Calculated properties

HSE06 predicts that N on C's site with added H near the interface of nitrided SiO2 on the polar faces of 4H-SiC (depth 3.8 Å into 4H-SiC measured from interface 1, the (0001) Si face of 4H-SiC facing nitrided SiO$_2$) (remark: one site in one model; not checked against measurements) has an energy change on passivation with the atomic chemical potential set by H$_2$ molecules and the Fermi level at the center of the 4H-SiC bandgap (negative if energy is released) of 1.77 eV.
HSE06 gives N on O's site with added H near the interface of amorphous Al2O3 on amorphous In3GaZn2O8 (0.1 Å into the amorphous In3GaZn2O8 from interface 1) (remark: one site in one model; includes a wider rearrangement of the stack; its depth differs with its charge; the passivant doesn't stay bonded at the defect; not checked against measurements) a ΔE$_{pass}$ relative to H$_2$ molecules, E$_F$ at mid-gap of a-In$_3$GaZn$_2$O$_8$ (negative = exothermic) of -1.37 eV.
HISS gives substitutional Zn on an In site with added H near the amorphous HfO$_2$/amorphous In$_2$O$_3$ interface (3.1 Å deep in a-In$_2$O$_3$, measured from interface 1) (remark: one site in one model; includes a wider rearrangement of the stack; not checked against measurements) a ΔE$_{pass}$ relative to H$_2$ molecules, E$_F$ at mid-gap of a-In$_2$O$_3$ (negative = exothermic) of -3.05 eV.
r2SCAN gives an N vacancy with added 2 H near the interface of Al2O3 on GaN(0001) (0.9 Å into the GaN from interface 2, the N face, (000-1), of GaN against Al2O3) (remark: one site in one model; not checked against measurements) an energy of reaction for passivation, with the atomic chemical potential fixed by H$_2$ molecules and E$_F$ at the centre of the GaN band gap (negative if energy is released) of -0.18 eV.
r2SCAN predicts that oxygen vacancy with incorporated hydrogen near the interface between amorphous ZrO$_2$ and the amorphous SiO$_2$ beneath it (1.2 Å deep in a-ZrO$_2$, measured from interface 1) (remark: one site in one model; the defect moves or rebonds away from this site; a lower structure may be missing; the passivant doesn't stay bonded at the defect; includes a wider rearrangement of the stack; an unsure charge correction; its depth differs with its charge; not checked against measurements) has a ΔE$_{pass}$ relative to H$_2$ molecules, E$_F$ at mid-gap of a-ZrO$_2$ (negative = exothermic) of -0.90 eV.
HISS gives a Si vacancy with added 4 H near the interface of pseudomorphic Si0.75Ge0.25 on Si(001) (3.4 Å into the Si0.75Ge0.25 from interface 1) (remark: one site in one model; a nearby site is lower; a lower state of another sort isn't counted; not checked against measurements) an energy of reaction for passivation, with the atomic chemical potential fixed by H$_2$ molecules and E$_F$ at the centre of the Si$_{0.75}$Ge$_{0.25}$ band gap (negative if energy is released) of -3.60 eV.
r2SCAN gives N on Si's site with added H near the interface of SiO2 on Si0.75Ge0.25(001) strained to Si (2.4 Å into the Si0.75Ge0.25 from interface 1) (remark: one site in one model; includes a wider rearrangement of the stack; not checked against measurements) an energy of reaction for passivation, with the atomic chemical potential fixed by H$_2$ molecules and E$_F$ at the centre of the Si$_{0.75}$Ge$_{0.25}$ band gap (negative if energy is released) of -0.24 eV.
HSE06 gives a near-interface V_O–H defect in the a-Al$_2$O$_3$/β-Ga$_2$O$_3$($\bar{2}$01) stack (3.1 Å deep in a-Al$_2$O$_3$, measured from interface 1) (remark: one site in one model; a lower structure may be missing; the passivant doesn't stay bonded at the defect; includes a wider rearrangement of the stack; its depth differs with its charge; not checked against measurements) a passivation reaction energy (negative if exothermic) exchanging atoms with H2 molecules (Fermi level at mid-gap of β-Ga2O3) of -0.98 eV.
r2SCAN predicts that Si on Ga's site with added H near the interface of SiO2 on the polar faces of GaN (3.3 Å inside GaN from interface 1, SiO$_2$/GaN on the (0001) Ga face) (remark: one site in one model; not checked against measurements) has an energy of reaction for passivation, with the atomic chemical potential fixed by H$_2$ molecules and E$_F$ at the centre of the GaN band gap (negative if energy is released) of 0.81 eV.
HSE06 predicts that Si on Ga's site with added H near the interface of pseudomorphic Al0.25Ga0.75N on GaN(0001) (3.6 Å inside GaN from interface 1, Al$_{0.25}$Ga$_{0.75}$N/GaN on the (0001) Ga face) (remark: one site in one model; the passivant doesn't stay bonded at the defect; not checked against measurements) has an energy of reaction for passivation, with the atomic chemical potential fixed by H$_2$ molecules and E$_F$ at the centre of the GaN band gap (negative if energy is released) of 1.21 eV.
HSE06 predicts that an N dangling bond back-bonded to two Si with H added, near the interface of Si$_3$N$_4$ with the polar faces of Al$_{0.25}$Ga$_{0.75}$N (within amorphous Si$_3$N$_4$, 3.3 Å from interface 1 (Al$_{0.25}$Ga$_{0.75}$N (0001), metal face, against Si$_3$N$_4$)) (remark: one site in one model; the defect moves or rebonds away from this site; a lower structure may be missing; not checked against measurements) has an energy of reaction for passivation, with the atomic chemical potential fixed by H$_2$ molecules and E$_F$ at the centre of the Al$_{0.25}$Ga$_{0.75}$N band gap (negative if energy is released) of -1.57 eV.
HSE06 gives an O vacancy with added H near the Al$_2$O$_3$/As-terminated In$_{0.5}$Ga$_{0.5}$As(001) interface (1.0 Å inside the amorphous Al$_2$O$_3$ layer from interface 1, the top As-terminated (001) In$_{0.5}$Ga$_{0.5}$As face) (remark: one site in one model; includes a wider rearrangement of the stack; not checked against measurements) an energy of reaction for passivation, with the atomic chemical potential fixed by H$_2$ molecules and E$_F$ at the centre of the In$_{0.5}$Ga$_{0.5}$As band gap (negative if energy is released) of 0.85 eV.